Calculated properties

r2SCAN+rVV10 gives the etch step *SH + *SH → *S + H2S(g) (H2S forming from SH and a neighbouring SH; once the site has reacted with 2 HCl) on zinc-blende-structure ZnS(110), clean (1.22 nm² cell) (remark: the initial surface may have a lower form; the path doesn't form the gaseous product; the saddle covers only a later part of the step) a zero-point vibrational energy correction to the activation barrier of -0.14 eV.
RPBE predicts that titanium disilicide (space group P6_222) (C40 structure, in tension along [2-1-10], other stresses relaxed) (remark: not checked against measurements) has an ε_eng at peak tensile stress of 15 %.
r2SCAN molecular dynamics predicts that the recoil ejection of As from the surface of GaAs(100)-(2×2), ending in As-S pairs (kick along the outward normal to the As atom, which has 2 As-Ga and 1 As-S bonds to the surface and is outermost, 1.28 nm² cell at 0 K, one trajectory after a recoil of 6.679 eV) has a potential energy change at 14.13 fs of 0.96 eV, a potential energy change at 26.57 fs of 2.42 eV, a potential energy change at 45.19 fs of 4.12 eV, a potential energy change at 69.89 fs of 5.16 eV, a potential energy change at 120.85 fs of 5.40 eV and a potential energy change at 205.79 fs of 5.23 eV.
r2SCAN+rVV10//rev-vdW-DF2 gives the cyclic adsorbate cyclo[CH(O)CHCHCHCH] on a Rh(100) slab (remark: the same calculation in rev-vdW-DF2 missed its lab check) a formation energy relative to H2O(g), CH4(g) and H2(g) of 4.57 eV.
HISS gives an N vacancy near the interface of SiO2 deposited on the polar faces of Al0.25Ga0.75N (3.2 Å into the Al0.25Ga0.75N from interface 2, the N face, (000-1), of Al0.25Ga0.75N against SiO2, at a site bonded to 2 Al + 2 Ga, Fermi level at the VBM of Al0.25Ga0.75N, against N2 molecules) (remark: one site in one model; includes a wider rearrangement of the stack; not checked against measurements) a defect formation energy in charge state +3 of -2.63 eV and a defect formation energy in charge state +2 of -1.00 eV.
LAK ΔSCF on r2SCAN geometries predicts that an In atom (neighbours O at 2.14, 2.17, 2.17, 2.22 and 2.38 Å; H at 1.89 Å; nearest metal Ga at 3.13 Å; 1.89 Å from the defect) at interstitial H (charge -1; as H on metal; nearest metals In at 1.9 Å, In at 2.3 Å, Ga at 3.0 Å, Ga at 3.1 Å and In at 3.2 Å) in indium gallium oxide (amorphous, 2 In per 1 Ga) (remark: not checked against measurements; a learned potential made the glass; usually not the lowest form at this charge; without the cell's charged background, about 0.2 eV higher per unit of positive charge) has an In 3d core-level shift (CLS) from the mean In binding energy in the pristine film of -0.49 eV.
rev-vdW-DF2 on r2SCAN+rVV10 geometries predicts that the reaction Ge-Se + HF → Ge-F + H-Se of one molecule with one Ge-Se bond in amorphous GeSe (at one 2.4 Å bond picked as typical, with the attacked Ge bonded to 2 Se and 2 Ge, and the leaving Se to 2 Ge at an angle of 96° to the bond) (remark: the same calculation in r2SCAN+rVV10 missed its lab check on reaction energies; a learned potential made the glass; the attacked bond doesn't fully break) has an energy of reaction from the separated gas molecule and glass, negative when energetically favored of 0.53 eV.
ωB97M-V//r2SCAN+rVV10 gives Si2H6 adsorbed on the clean β-Si3N4(0001) surface (coverage 0.67 per nm², intact) (remark: not checked against measurements; the surface is metastable, as it has a lower form; at best metastable, as a reacted form is lower in r2SCAN+rVV10) a ΔE_ads (negative means binding) of -1.21 eV.
DFT-HSE06 gives the point defect Pt_Al in wurtzite aluminum nitride (charge -1, spin 1, about Cs symmetry, nucleus: Al with 4 N at 1.82 to 1.90 Å, 3.04 Å from the atom with the most spin, mean of 2 alike) (remark: the isotropic part lacks core polarization) a ²⁷Al isotropic hyperfine coupling constant of 6.07 MHz and a b(²⁷Al) = (A_∥ − A_iso)/2 of 0.51 MHz.
DFT-PBEsol predicts that the band of the O-H stretch of hydrogen-bonded OH bonded to Si (the higher in wavenumber of 2 such; one mode per cell) at the reacting site after the step Ge-O-H* + HfCl4 → Ge-O-HfCl3* + HCl (earlier: GeCl4 binds at O-H and loses Cl as HCl, then H2O replaces the grafted group's Cl with OH, releasing HCl (three times)) on α-cristobalite SiO2(101) with 4.9 single silanols per nm² (1.6 nm² cell) (remark: such values missed their lab check in r2SCAN+rVV10; the product may have lower forms) has a harmonic wavenumber of 3298 1/cm.
binary-encounter-Bethe (BEB) theory on Hartree-Fock orbitals with an ωB97M-V threshold predicts that gaseous SeI3 (name: selenium triiodide) (remark: this method missed its lab check) has a total electron ionization (EI) cross-section maximum of 19.5 Å².
PBEsol ΔSCF on r2SCAN+rVV10 geometries gives a C atom (bonded to 3 H and C; 5.3 Å above the adsorbate-free surface's top heavy atom; one of 3 alike) of intact adsorbed Zr(NEtMe)4 on OH-terminated amorphous Al2O3 (7.2 OH nm⁻²) (coverage 0.45 per nm²) (remark: its lab check passed, but had no case like this; one small patch, and a learned potential made the glass; the surface is metastable, as it has a lower form; at best metastable, as a reacted form is lower; a bond of the surface opens) a C 1s binding energy (referenced to the vacuum level of the adsorbate-free surface, calibrated to one measured line) of 290.20 eV.
harmonic transition-state theory on rev-vdW-DF2 gives Br transfer to the surface (MoBr2* → MoBr* + Br*) on the Si-terminated (112) slab of tetragonal MoSi2 with a preadsorbed O layer of 12.1 atoms nm⁻² (1.24 nm² cell) (remark: this method missed its lab check on clean surfaces' barriers; the surface itself rearranges; the layer rearranges into a higher form than its reference, and a lower one may exist; the layer has a lower arrangement that the search missed; the saddle has no imaginary mode on a rigid slab; may include a further rebuilding of the surface) a log10 of the site-normalized backward rate constant in s⁻¹ at unit coverages, 300 °C of 3.2.
RPBE//r2SCAN+rVV10 gives the etch step *GaF2 + HCl(g) → *GaF2-Cl + H (on 1 O) (HCl splitting its H-Cl bond) on fluorinated β-Ga2O3(010) with 2.9 terminal and 8.7 bridging F per nm² (at a site with one Ga that starts bonded to F at 1.75, F at 1.99, O at 1.87, O at 1.87 and O at 2.05 Å, 1.37 nm² cell) (remark: not checked against measurements; the surface is metastable, as it has a lower form) an activation energy from the adsorbed state of 0.52 eV, an E_TS (relative to separated reactants) of 0.51 eV and a backward barrier of 0.44 eV.
DFT-r2SCAN predicts that the point defect P_i in cubic cerium dioxide (remark: the spin is unsure; a lower state may be missing) has a N_unpaired (q = +5) of 0.0, a N_unpaired (q = +1) of 0.0 and a N_unpaired (q = 0) of 1.
LDA on r2SCAN+rVV10 geometries gives a substrate-free Hf0.5Zr0.5O2 film 8 cation layers thick, cut parallel to the (110) plane of the monoclinic P21/c crystal (Hf and Zr in alternate planes, with 3 HCl taken up on each face per 38 Å² cell) (remark: not checked against measurements) a surface energy per unit area (mean of both faces, relative to the crystal and free HCl at 0 K) of -0.5 J/m2, an energy above the monoclinic bulk (space group P21/c), with HCl referenced to the free molecule at 0 K of -163.0 meV per cation, a parent bulk phase energy with the monoclinic (P21/c) bulk set to zero of 0.3 meV per cation and an E_ads per HCl on the clean slab (negative if exothermic) of -1.738 eV.
harmonic transition-state theory on r2SCAN+rVV10//rev-vdW-DF2 gives the reaction Al(CH3CH(CH2)CH3)3Cl* → Al(CH3CH(CH2)CH3)2Cl* + CH3CH(CH2)CH3* on Al-terminated NiAl(100) (remark: the same calculation in rev-vdW-DF2 missed its lab check on barriers) a log10 of the forward rate coefficient in s⁻¹ at 200 °C of 7.9, a log10 of the forward rate coefficient in s⁻¹ at 300 °C of 8.9, a log10 of the forward rate coefficient in s⁻¹ at 400 °C of 9.5 and a log10 of the site-normalized backward rate constant in s⁻¹ at unit coverages, 300 °C of -1.5.
r2SCAN molecular dynamics predicts that the recoil ejection of W from the surface of initially bare W(110), then modified (added Cl: 4.7 per nm²) (kick along the outward normal to the W atom, which has 10 W-W and 2 W-Cl bonds to the surface and lies 1.83 Å below the highest atom, 0.85 nm² cell at 0 K, one trajectory after a recoil of 13.31 eV) has a height of the W atom above its initial position at 15.08 fs of 0.55 Å, a height of the W atom above its initial position at 31.74 fs of 1.08 Å, a height of the W atom above its initial position at 47.96 fs of 1.52 Å, a height of the W atom above its initial position at 70.16 fs of 2.05 Å, a height of the W atom above its initial position at 95.94 fs of 2.58 Å and a height of the W atom above its initial position at 122.73 fs of 3.03 Å.
r2SCAN on r2SCAN+rVV10 geometries predicts that a Si atom (bonded to 3 H and Si; 2.7 Å above the adsorbate-free surface's top heavy atom) of intact adsorbed Si2H6 on F-terminated monoclinic HfO2(001) (7.6 bridging F/nm²) (coverage 0.95 per nm²) (remark: one of several forms of this termination; the surface is metastable, as it has a lower form) has a net Bader charge of the silicon atom in the ground state of 2.14 e, a Bader charge on core-ionised Si, counting the hole's positive charge of 0.87 e and a Bader electrons gained by the adsorbate upon core-hole creation (overestimates the charge transfer) of 0.09.
DFT-HSE06 gives interstitial H near the interface of Si2N2O on Si(001) (0.4 Å into the amorphous Si2N2O from interface 2, bonded to 1 N at charge +1, bonded to 1 N at charge -1) (remark: one site in one model; one charge is only metastable; the H stays a proton, with its electrons on the stack's own atoms; this method missed its lab check; includes rebonding) a defect level for the vertical transition from charge 0 to +1, measured from the silicon valence band edge of 0.03 eV, a relaxation energy after the vertical transition from charge 0 to +1 of 1.80 eV and a configuration-coordinate difference ΔQ between the +1 and 0 charge states of 10.4 amu^½ Å.
RPBE//rev-vdW-DF2 predicts that Cl elimination from adsorbed SiHCl3 to adsorbed SiHCl2 on Si-terminated Mo3Si(110) already carrying 8.9 Cl/nm² (1.35 nm² cell) (remark: the saddle has no imaginary mode on a rigid slab; the surface itself rearranges; the layer rearranges into a higher form than its reference, and a lower one may exist; DFT didn't follow the whole path; the saddle is mainly another motion than the bond's breaking; it binds differently on the clean surface; the clean surface's value is doubtful) has a ΔE_a,app (covered − clean), with gas-phase reference states of 4.71 eV.
DFT-r2SCAN gives Mg on Al's site next to N on O's site in rhombohedral LaAlO3 (space group R-3c) (in its lowest form at each charge) (remark: rough, as the host's stress is far from linear; not checked against measurements) a defect relaxation volume in charge state +4 at E_F = E_VBM of 20.6 Å3, a relaxation volume ΔV_rel of the +4 charge state, Fermi energy at the conduction band edge of 16.8 Å3, a biaxial strain coefficient of the formation energy ((001) plane, tensile strain positive) in charge state +4, Fermi energy at the valence-band maximum of -279 meV/%, a strain derivative of the defect formation energy for uniaxial stress along [100] (tensile strain positive), charge state +4, E_F at the VBM, minimum over defect orientations of -173 meV/% and a max ∂E_form/∂ε for [100] uniaxial stress, tension positive, maximum taken over orientations, charge state q = +4, ε_F = VBM of 122 meV/%.
HSE06-D3//r2SCAN+rVV10 predicts that pyridine adsorbed on InP(100)-(2×2), ending in P dimers with one H each (coverage 0.72 per nm², intact) (remark: not checked against measurements) has a ΔE_ads (negative means binding) of -0.79 eV.
RPBE on rescaled PBEsol geometries gives a free-standing (111) nanofilm (thickness 1.13 nm) of platinum (space group Fm-3m) (5 atomic layers, with 7.5 F atoms/nm² adsorbed in an ordered layer on the top face, 300 K, current along [10-1]) (remark: not checked against measurements) a width-normalized ballistic conductance at ΔE_F = -0.2 eV of 21.8 G₀/nm, a width-normalized ballistic conductance at ΔE_F = -0.1 eV of 22.1 G₀/nm, a width-normalized ballistic conductance at ΔE_F = +0.1 eV of 16.6 G₀/nm and a width-normalized ballistic conductance at ΔE_F = +0.2 eV of 14.2 G₀/nm.
r2SCAN+rVV10 with HSE06 band edges gives the point defect Gd_Cd in ordered Mg0.75Cd0.25Te (space group P-43m) (an ordered alloy, with the pure elements as reservoirs) (remark: the guest's 4f shell is frozen; not checked against measurements) a defect formation energy with E_F halfway between the VBM and CBM of -1.63 eV and a favoured charge state with the Fermi energy at the middle of the band gap of 1 e.
harmonic transition-state theory on rev-vdW-DF2 gives cyclo[C(CH3)(NCH3)N(CH3)SiH]* → cyclo[C(CH3)(NCH3)N(CH3)Si]* + H* on Ni(111) (remark: this method missed its lab check on barriers; no saddle was found on the path) a log10 of the forward rate coefficient in s⁻¹ at 200 °C of 12.9, a log10 of the forward rate coefficient in s⁻¹ at 300 °C of 13.0 and a log10 of the forward rate coefficient in s⁻¹ at 400 °C of 13.1.
r2SCAN molecular dynamics gives the tungsten recoil atom in tungsten diselenide (2H polytype, bonded to 6 Se, 150-atom cell at 0 K, at r2SCAN+rVV10's lattice, kicked about 3° off the line of one of its bonds, towards that neighbour, 3° from pointing at a bonded neighbour, 131° from the c axis, on a line that passes 0.1 Å from the Se atom 2.5 Å ahead, one trajectory after a recoil of 17.2 eV) a potential energy relative to the perfect crystal at 10.64 fs of 2.57 eV, a potential energy relative to the perfect crystal at 13.53 fs of 4.11 eV, a potential energy relative to the perfect crystal at 19.99 fs of 7.22 eV, a potential energy relative to the perfect crystal at 30.05 fs of 6.35 eV, a potential energy relative to the perfect crystal at 41.95 fs of 6.68 eV and a potential energy relative to the perfect crystal at 63.19 fs of 10.44 eV.
ωB97M-V/SMD//B3LYP-D4 gives the aqueous oxidation of the Al-P bond of AlCl2(H2O)-PH2 (a cluster model of AlP) by Br2 (3 further explicit waters, etchant at 1 mol/L, multistep oxidation) (remark: this method missed its lab check; includes the metal's uptake of water; the metal may hold too few waters) a free energy of the pre-reaction complex with respect to the isolated reactants at 25 °C of -2.8 kJ mol⁻¹, a Gibbs energy of the intermediate relative to the separated reactants (with the bond whole and no new group other than water on the metal after the oxidant has split, 25 °C) of -248.6 kJ/mol, a relative free energy of TS2 at 25 °C (Al-P cleavage, separated reactants taken as zero) of -247.7 kJ mol⁻¹ and a G(product complex) − G(separated reactants) at 25 °C of -274.7 kJ mol⁻¹.
DFT-r2SCAN gives an O vacancy near the interface of SiO2 on Si(001) (0.3 Å into the Si from interface 1) (remark: one site in one model; one charge is only metastable; the same calculation in HSE06 missed its lab check) a +1/0 trap level above the silicon valence band edge of -2.95 eV.
RPBE//r2SCAN+rVV10 predicts that the etch reaction ScF3(s) + en(g) → ScF3(en)(g) (en = ethylenediamine) of bulk ScF3 (space group Pm-3m) (remark: only r2SCAN+rVV10 has a lab check's verdict) has a net reaction energy per atom removed of 0.89 eV.
PBEsol (partly with r2SCAN force constants) + T-matrix and Boltzmann transport predicts that the point defect Y_In in indium gallium zinc oxide (space group R3m) (ordered model, neutral, 1e20 defects/cm³) (remark: the same calculation in r2SCAN missed its lab check; the real, disordered material conducts heat much less well) has an average phonon-defect scattering rate at 2 THz due to force-constant changes only of 1.2 ns⁻¹ and an average phonon-defect scattering rate at 3 THz due to force-constant changes only of 9.7 ns⁻¹.
DFT-r2SCAN predicts that V_O with 2 added H near the a-Al2O3/a-SiO2 interface (1.7 Å into the amorphous SiO2 from interface 1) (remark: one site in one model; not checked against measurements) has an energy gained by binding 2 separate interstitial H atoms from 4.3 Å into a-SiO2 (positive if bound), E_F at the middle of the a-Al2O3 band gap of 1.48 eV and an E_B (bound if positive) relative to 2 separate interstitial H atoms at 4.3 Å in a-SiO2, for E_F = E_CBM(a-Al2O3) of -0.17 eV.